DFT results

α-Al2O3, N on the O site (N_O), in its lowest form at each charge by hybrid DFT (HSE06) (remark: not checked against measurements) → ΔEf (q = -1, EF = E_VBM) at a hydrostatic volume change ΔV/V0 = -1.5% 78 meV, ΔEf (q = -1, EF = E_VBM) at a hydrostatic volume change ΔV/V0 = +1.5% -78 meV, strain-induced shift in formation energy under -2% in-plane biaxial strain on (001), q = -1, EF = E_VBM 122 meV, strain-induced shift in formation energy under +2% in-plane biaxial strain on (001), q = -1, EF = E_VBM -331 meV, ΔE_form (-1% strain, uniaxial stress ∥ [100], q = -1, EF at VBM, most stable orientation) 9 meV, ΔE_form (+1% strain, uniaxial stress ∥ [100], q = -1, EF at VBM, most stable orientation) -66 meV
one H2 molecule on free-standing monolayer h-BN with a triangular nine-atom hole (six B and three N) whose 9 rim atoms each carry one H by RPBE-D3(0) on r2SCAN+rVV10 geometries (remark: r2SCAN+rVV10 missed its lab check on the few such cases measured) → physical adsorption energy (negative = energetically favorable) -0.111 eV
Si-Si scission by NH2O⁻(aq) (Si model cluster: Si(OH)3-SiH3), 3 further explicit waters, etchant at 1 mol/L, associative path by LC-ωPBE-D3(BJ)/SMD//B3LYP-D4 (remark: this method missed its lab check) → free energy of the pre-reaction complex with respect to the isolated reactants at 25 °C -28.9 kJ/mol, G_rel of the 1st TS (forming Si–O bond, 25 °C, zero at separated reactants) 13.1 kJ/mol, free energy of intermediate 1 (adduct) at 25 °C with respect to the separated reactants 2.4 kJ/mol, ΔG(TS2, Si–Si cleavage) vs. separated reactants at 25 °C 27.8 kJ/mol, ΔG(IM2) relative to isolated reactants (bond cleaved, new group on central atom, T = 25 °C) 2.9 kJ/mol, Gibbs free energy of TS3 (H transfer) relative to the separated reactants at 25 °C -1.1 kJ/mol
Si–Ge oxidation by HO2⁻(aq) in SiGe modeled as the Si(GeH3)2F-GeH3 cluster, 3 further explicit waters, etchant at 1 mol/L, multistep oxidation by PBE0-D3(BJ)/SMD//B3LYP-D4 (remark: this method missed its lab check; rough, as its top isn't a saddle; ωB97M-V's barriers for Ge and SiGe are far above those from measured etch rates) → Δ‡G at 25 °C (greatest increase from the reactants or any preceding local minimum, counting those off the path) 41.3 kJ/mol, base-10 logarithm of the per-bond Eyring rate in s⁻¹ at 25 °C and an etchant concentration of 1 mol L⁻¹ 5.6
N-precovered Mo(110) (10.7 N per nm²) with adsorbed Mo(CO)2, 1.12 nm² cell by r2SCAN+rVV10//rev-vdW-DF2 (remark: the same calculation in rev-vdW-DF2 missed its lab check on clean surfaces; the surface itself rearranges; the layer has a lower arrangement that the search missed) → reaction energy to form it from solid molybdenum and gaseous CH4, H2O and H2 3.76 eV, change in adsorption energy relative to the clean surface (positive = weaker binding) 1.49 eV
gadolinium- and gallium-doped Pca2_1 Hf0.5Zr0.5O2 with the two dopants on 3.12% and 3.12% of the cation sites respectively and 1.56% of the O sites vacant for charge compensation, stress-free, one quasi-random Hf15Zr15GdGaO63 cell by DFT-LDA (remark: not checked against measurements) → arithmetic mean of the Voigt and Reuss bulk moduli 226 GPa, isotropic aggregate shear modulus, (GV + GR)/2 100 GPa
Ca-doped wurtzite GaN with 6.25% cation substitution and compensating N vacancies on 2.08% of N sites, stress-free, one quasi-random Ga45Ca3N47 cell, single domain by DFT (PBEsol) (remark: not checked against measurements) → C11 291 GPa, C12 113 GPa, C13 90 GPa, C33 314 GPa, C44 78 GPa
CoSi in P213, free-standing 1 nm diameter [110] nanowire, 46 atoms per repeat, as Co23Si23, in a competing spin state with moments of up to 1.18 μB that sum to 4.25 μB by PBEsol on rescaled r2SCAN geometries → energy per 46-atom cell above the magnetic state with local moments of up to 1.18 μB totaling 4.19 μB 0.002 eV
an adlayer of CO on Al-terminated Al3Ta(110), 1.4 nm² cell by optB88-vdW//rev-vdW-DF2 (remark: not checked against measurements) → ΔE_ads per adsorbate (mean, 12.9 nm^-2, negative = exothermic) -0.67 eV
gas-phase reaction Sc(OMe)3 + H2O → Sc(OH)(OMe)2 + MeOH by transition-state theory on ωB97M-V//PBE0-D3(BJ) (remark: not checked against measurements; the saddle lies below the separated products; the reactants first form a complex; the barrier from the reactants' complex may be much higher) → log10 k_eff (s⁻¹) per molecule at 100 Pa co-reactant pressure and 400 °C 6.8
decomposition of Si2Cl6* to SiCl2SiCl3* + Cl* over silicon-terminated CoSi2(111) with preadsorbed cobalt (2.7 atoms/nm²), 1.12 nm² cell by RPBE//rev-vdW-DF2 (remark: DFT didn't follow the whole path; the saddle is mainly another motion than the bond's breaking) → Ea,app (from the gas-phase reactant) 0.50 eV
pyrite-type PtBi2, r2SCAN structure by LAK (remark: without dispersion, so weakly bound layers or chains may lie too far apart) → ⟨vF⟩ 6.74 ×10⁵ m/s
amorphous In-Ga-Zn oxide (In:Ga:Zn = 4:1:1), O atom (bonded to 2 In and 2 Ga; 3.07 Å from the defect) at interstitial H (charge +1; as a hydroxyl; nearest metals In at 2.5 Å, In at 2.6 Å, In at 2.8 Å, Ga at 3.1 Å and In at 3.1 Å) by DFT (r2SCAN) (remark: not checked against measurements; a learned potential made the glass; without the cell's charged background, about 0.2 eV higher per unit of positive charge; with the core hole its sign may differ) → O 1s binding energy shift in the initial-state approximation, relative to the O mean in the pristine film 0.27 eV, initial-state O 1s core-level shift (CLS) from the same atom's binding energy in the pristine structure 0.12 eV
vitreous GeO2, reaction Ge-O + HF → Ge-F + H-O of one molecule with one Ge-O bond, at one 1.75 Å bond picked as typical, with the attacked Ge bonded to 4 O, and the leaving O to 2 Ge at an angle of 132° to the bond by PBE0-D3(BJ) on r2SCAN+rVV10 geometries (remark: not checked against measurements; a learned potential made the glass) → energy of the unreacted molecule adjacent to the bond vs. the isolated molecule and guest-free glass -0.33 eV
interstitial F in a TiN(001)/m-HfO2(010)/TiN(001) stack, 2.0 Å from the electrode's outer plane at interface 1, 9.4×10¹³ per cm² by DFT (r2SCAN) (remark: one site in one model; the defect moves or rebonds away from this site; includes another atom's leaving its site) → Bader electrons gained by the electrode from the defect -0.45, d(F–Hf), shortest bond of the F atom 2.06 Å, fluorine Bader charge -0.81 e
In-Ga-Zn oxide (amorphous, 3:1:2 metal atomic ratio), O atom (bonded to 3 In and 1 Zn; to 2 In and 1 Zn without the defect; 3.13 Å from the defect) at an O vacancy holding one H (charge -1; as H on metal; the missing O was bonded to 3 In and 1 Zn; nearest metals Zn at 1.7 Å, In at 2.1 Å, In at 2.4 Å, In at 2.5 Å and In at 3.5 Å) by LAK on r2SCAN geometries (remark: such values missed their lab check; a learned potential made the glass; it may ionize in a larger cell; metals trap two of the electrons, and in HSE06 such forms are almost never as stable as charge +1) → electric quadrupole coupling constant C_Q of the O-17 nucleus 2.26 MHz
clean TiN(100) vs. a-SiO2 with 4.1 OH/nm², initial uptake of HfCl4 after the inhibitor 3-hexyne (100 Pa; a layer with a one-molecule gap in each cell wherever it stays), precursor at 10 Pa by transition-state theory on r2SCAN+rVV10 (no better than guessing on published processes) (remark: this method missed its lab check on sticking probabilities; first steps on ideal surfaces, not a film's selectivity; one patch of a glass that a learned potential made; the limits are for a further step that takes 1 s or no time; the slab has a lower form; this approach missed its lab check on selectivity; uptake on TiN(100) may be too high) → lower end of the estimated range of log10 of the TiN(100) versus SiO2 uptake-rate ratio at 350 °C -7.7, upper limit of log10 of the uptake rate on TiN(100) over that on SiO2 at 350 °C 0.0
reaction Ru(EtCp)(dmpd)* → Ru(CH3C(CH)CHC(CH2)CH3)(EtCp)* + H* on Ru(0001) precovered with 7.5 NH per nm², 1.59 nm² cell, dmpd: 2,4-dimethylpentadienyl by RPBE//rev-vdW-DF2 (remark: it binds differently on the clean surface) → change in transition-state energy from the clean surface, with both energies relative to the gas 0.59 eV
B1 MgO with 4 substitutional Be on the Mg sublattice per 16-formula-unit supercell, one quasi-random cell, (111) film clamped to the lattice of VN, space group P1, pseudocubic axes a ≤ b ≤ c, single domain at 0 K and fixed strain by DFT-LDA (remark: the same calculation in r2SCAN+rVV10 missed its lab check; for one orientation of the dopants; r2SCAN+rVV10 misses the rise in permittivity seen in real (Be,Mg)O films) → Tr(ε_static)/3 9.84, static out-of-plane permittivity 10.4, static relative permittivity along the a axis 10.0, total (electronic + ionic) dielectric constant along b 9.43, static εr along c 10.1
Dy2O3 in Ia-3, interstitial C atom (C_i) by hybrid DFT (HSE06) (remark: a lower state may be missing; the host's gap may be too narrow; this method missed its lab check; 4f levels left out) → (-/2-) double acceptor level above the valence band 4.60 eV, (-/2-) double acceptor level below the conduction band 0.88 eV
B–O cleavage of [B(OH)3-OSiH3]⁻(aq) by HF2⁻(aq) (borosilicate glass cluster model), 3 further explicit waters, etchant at 1 mol/L, dissociative path by LC-ωPBE-D3(BJ)/SMD//B3LYP-D4 (remark: this method missed its lab check; the change with temperature is unreliable; continuum solvation is poor at so high a charge) → base-10 logarithm of the per-bond Eyring rate in s⁻¹ at 80 °C and an etchant concentration of 1 mol L⁻¹ 4.3
the aqueous cleavage of the Si-N bond of Si(NHSiH3)(OSiH3)(OH)-NHSiH3 (a cluster model of silicon oxynitride) by HF with H3O⁺, 3 further explicit waters, etchant at 1 mol/L, its parts already together, associative path by ωB97M-V/SMD//B3LYP-D4 (remark: this method missed its lab check) → free energy of the pre-reaction complex with respect to the isolated reactants at 25 °C 16.4 kJ/mol, ΔG at 25 °C from the separated reactants to the first transition state (Si–F bond formation with hydrogen transfer) 26.6 kJ/mol, free energy of intermediate 1 (adduct) at 25 °C with respect to the separated reactants -9.9 kJ/mol, ΔG(IM2) relative to isolated reactants (adduct, T = 25 °C) -10.0 kJ/mol, relative Gibbs energy of TS2 (hydrogen transfer, 25 °C, separated reactants as zero) -8.2 kJ/mol, Int3 adduct free energy vs. free reactants (25 °C) -32.6 kJ/mol
H_i in a-In-Ga-O (In:Ga = 1:2), mean over 7 sites with 1 In + 1 Ga around the site by hybrid DFT (HSE06) (remark: a learned potential made the glass; probably too shallow; leaves out levels buried in the valence band) → occupied KS level of H measured from the conduction-band minimum, q = -1 -2.36 eV
dissociation of adsorbed CH3CH(CH3)OH into adsorbed CH3C(CH3)OH and H on CO-precovered Rh(111) (9.9 CO per nm²), 1.01 nm² cell by harmonic transition-state theory on optB88-vdW//rev-vdW-DF2 (remark: the same calculation in rev-vdW-DF2 missed its lab check on clean surfaces' barriers; the barrier may be too low, as DFT didn't follow the whole path; any barrier to entering the layer is left out; may be too fast, as any rise to the separated fragments isn't counted) → log10 of the reactive uptake coefficient at 300 °C, excluding site blocking by the layer -4.0